Task: estimate the transition-state theory on optB88-vdW//r2SCAN+rVV10 result for the reaction Ru(PhEt)(Et-chd) → Ru(PhEt)* + Et-chd (Ru(PhEt)(Et-chd) = (1-ethyl-1,4-cyclohexadiene)(ethylbenzene)ruthenium) on amorphous Al2O3 with 7.2 OH per nm² (1.11 nm² cell, gas at 10 Pa) (remark: r2SCAN+rVV10 missed its lab check on sticking probabilities; a lower path may exist; an upper limit; from a constrained structure, not a true saddle; one patch of a glass that a learned potential made; the slab has a lower form; with estimated vibrations).
Answer: Arrhenius activation energy for reaction from the adsorbed state (250 °C) 2.45 eV, log10(k/s⁻¹) from the adsorbed state at 250 °C -11.3 and decadic logarithm of the reaction probability per incident molecule at 250 °C -18.8

Task: estimate the transition-state theory on optB88-vdW//r2SCAN+rVV10 result for the reaction Ru(C6H6)(chd·H)* + H2 → Ru(chd·H)(H2)* + C6H6 (with the co-reactant's H-H bond parted) on amorphous Si3N4 with 4.3 NH2 and 4.3 NH per nm², carrying the product of N-H* + Ru(C6H6)(chd) → N-Ru(C6H6)(chd·H)* (cell footprint 1.16 nm², gas pressure set to 10 Pa) (remark: not checked against measurements; a lower path may exist; its edge-sharing tetrahedra may be unusually reactive; one patch of a glass that a learned potential made; the precursor's own reaction is doubtful; the slab has a lower form).
Answer: Arrhenius activation energy for reaction from the adsorbed state (250 °C) 0.50 eV, log10(k/s⁻¹) from the adsorbed state at 250 °C 6.5, log10 of the backward rate constant (s⁻¹) at 250 °C 6.0 and decadic logarithm of the reaction probability per incident molecule at 250 °C -5.8

Q: What does transition-state theory on HSE06-D3(BJ)//r2SCAN+rVV10 give for the reaction O-[C3H9Si]* + HfCpCl3 → O-Hf(C5H5)Cl2* + [C3H9Si]Cl (HfCpCl3 = trichloro(cyclopentadienyl)hafnium) at a full inhibitor layer of (dimethylamino)trimethylsilane (bound by SiMe3(NMe2) + H* → SiC3H9* + C2H7N; 2.8 per nm²) on a-SiO<sub>2</sub> with a surface OH coverage of 4.1 per nm² (cell footprint 1.45 nm², gas pressure set to 10 Pa) (remark: not checked against measurements; one patch of a glass that a learned potential made; the slab has a lower form; with estimated vibrations)?
A: The Arrhenius activation energy for reaction from the adsorbed state (250 °C) is 1.97 eV, the log10(k/s⁻¹) from the adsorbed state at 250 °C is -7.6, the log10 of the backward rate constant (s⁻¹) at 250 °C is -0.5 and the decadic logarithm of the reaction probability per incident molecule at 250 °C is -20.1.

Q: What does transition-state theory on rev-vdW-DF2//r2SCAN+rVV10 give for the reaction C5HF6O2* + H2 → Hhfac + H* at a full inhibitor layer of hexafluoroacetylacetone (enol) (bound by Hhfac → C5HO2F6* + ½ H2; 2.0 per nm²) on bare (110) face of tungsten (cell footprint 1.48 nm², gas pressure set to 10 Pa) (remark: r2SCAN+rVV10 missed its lab check on layers' densities and losses; the adsorbed molecule has a nearly broken bond)?
A: The Arrhenius activation energy for reaction from the adsorbed state (250 °C) is 1.26 eV and the log10(k/s⁻¹) from the adsorbed state at 250 °C is 0.6.